{"formula": "aqueous conversion of [Cd(C2H8N2)2(H2O)2]²⁺ (distorted octahedral, singlet, ligand bound by 4 amine N) to [Cd(C2H8N2)2]²⁺ (tetrahedral, singlet, ligand bound by 4 amine N)", "case": "balanced by liquid water; ligand, in any protonation state: ethylenediamine", "xc": "LC-ωPBE-D3(BJ)/SMD//B3LYP-D4 with no outer waters", "remark": "not checked against measurements", "standard Gibbs energy change at 25 °C [kJ/mol]": -6.1}
{"formula": "aqueous conversion of [CrO2(C3H3O4)(OH)] (tetrahedral, singlet, ligand bound by 1 carboxyl O, protonated at carboxyl O) to [CrO3(C3H4O4)] (tetrahedral, singlet, ligand bound by 1 carboxyl O, protonated at carboxyl O ×2)", "case": "balanced by liquid water; ligand, in any protonation state: malonate", "xc": "PBE0-D3(BJ)/SMD//B3LYP-D4 with no outer waters", "remark": "not checked against measurements", "standard Gibbs energy change at 25 °C [kJ/mol]": 7.1}
{"formula": "the aqueous conversion of [TeO2(C2H4NO2)2(OH)]⁻ (distorted octahedral, singlet, ligand bound by 2 amine N and 1 carboxyl O) to [TeO(C2H4NO2)2(OH)3]⁻ (octahedral, singlet, ligand bound by 2 amine N)", "case": "balanced by liquid water; ligand, in any protonation state: glycinate", "xc": "LC-ωPBE-D3(BJ)/SMD//B3LYP-D4 with no outer waters", "remark": "not checked against measurements", "standard Gibbs energy change at 25 °C [kJ/mol]": 5.7}
{"formula": "the aqueous conversion of [Bi(NO3)2(H2O)4]⁺ (dodecahedral, singlet, ligand bound by 4 O) to [Bi(NO3)2(H2O)6]⁺ (dodecahedral, singlet, ligand bound by 2 O)", "case": "balanced by liquid water; ligand, in any protonation state: nitrate", "xc": "ωB97M-V/SMD//B3LYP-D4 with 12 explicit outer waters and a learned potential's vibrations", "remark": "not checked against measurements; unsure by about 10 kJ/mol; a structure keeps a stray imaginary mode", "standard Gibbs energy change at 25 °C [kJ/mol]": 4.0}
{"formula": "aqueous conversion of [Cu(C10H13N2O8)(H2O)]²⁻ (distorted tetrahedral, singlet, ligand bound by 1 amine N and 2 carboxyl O, protonated at amine N) to [Cu(C10H13N2O8)]²⁻ (tetrahedral, singlet, ligand bound by 1 amine N and 3 carboxyl O, protonated at amine N)", "case": "balanced by liquid water; ligand, in any protonation state: ethylenediaminetetraacetate", "xc": "ωB97M-V/SMD//B3LYP-D4 with no outer waters", "remark": "not checked against measurements", "standard Gibbs energy change at 25 °C [kJ/mol]": -4.4}
{"formula": "aqueous conversion of [Cu(C6H4O2)2]³⁻ (roughly seesaw, singlet, ligand bound by 4 phenolic O) to [Cu(C6H4O2)2]³⁻ (T-shaped, singlet, ligand bound by 3 phenolic O)", "case": "ligand, in any protonation state: catecholate", "xc": "LC-ωPBE-D3(BJ)/SMD//B3LYP-D4 with no outer waters", "remark": "not checked against measurements", "standard Gibbs energy change at 25 °C [kJ/mol]": -3.4}
{"formula": "aqueous conversion of [Ti(C3H2O4)2(OH)(H2O)]⁻ (octahedral, singlet, ligand bound by 4 carboxyl O) to [TiO(C3H2O4)(C3H3O4)]⁻ (square pyramidal, singlet, ligand bound by 4 carboxyl O, protonated at carboxyl O)", "case": "balanced by liquid water; ligand, in any protonation state: malonate", "xc": "r2SCAN-D4/SMD//B3LYP-D4 with no outer waters", "remark": "not checked against measurements", "standard Gibbs energy change at 25 °C [kJ/mol]": 31.2}
{"formula": "aqueous conversion of [Mn(SO4)(H2O)5]⁺ (octahedral, quintet, ligand bound by 1 sulfuryl O) to [Mn(HSO4)(OH)(H2O)4]⁺ (octahedral, quintet, ligand bound by 1 sulfuryl O, protonated at sulfuryl O)", "case": "balanced by liquid water; ligand, in any protonation state: sulfate", "xc": "r2SCAN-D4/SMD//B3LYP-D4 with no outer waters", "remark": "not checked against measurements", "standard Gibbs energy change at 25 °C [kJ/mol]": 3.8}
{"formula": "aqueous conversion of [Ta(C2H4O2)(OH)4]⁻ (octahedral, singlet, ligand bound by 2 alcohol O) to [Ta(C2H5O2)(OH)5]⁻ (octahedral, singlet, ligand bound by 1 alcohol O, protonated at alcohol O)", "case": "balanced by liquid water; ligand, in any protonation state: ethylene glycol", "xc": "ωB97M-V/SMD//B3LYP-D4 with 12 explicit outer waters and a learned potential's vibrations", "remark": "not checked against measurements; unsure by about 10 kJ/mol", "standard Gibbs energy change at 25 °C [kJ/mol]": 19.0}
{"formula": "aqueous conversion of [Bi(C2O4)2(H2O)3]⁻ (distorted pentagonal bipyramidal, singlet, ligand bound by 4 carboxyl O) to [Bi(C2O4)2(H2O)2]⁻ (pentagonal pyramidal, singlet, ligand bound by 4 carboxyl O)", "case": "balanced by liquid water; ligand, in any protonation state: oxalate", "xc": "r2SCAN-D4/SMD//B3LYP-D4 with no outer waters", "remark": "not checked against measurements", "standard Gibbs energy change at 25 °C [kJ/mol]": -5.1}
{"formula": "aqueous conversion of [Ti(SO4)2(H2O)4] (pentagonal bipyramidal, singlet, ligand bound by 3 sulfuryl O) to [Ti(HSO4)(SO4)(OH)(H2O)3] (octahedral, singlet, ligand bound by 2 sulfuryl O, protonated at sulfuryl O)", "case": "balanced by liquid water; ligand, in any protonation state: sulfate", "xc": "ωB97M-V/SMD//B3LYP-D4 with no outer waters", "remark": "not checked against measurements", "standard Gibbs energy change at 25 °C [kJ/mol]": -16.0}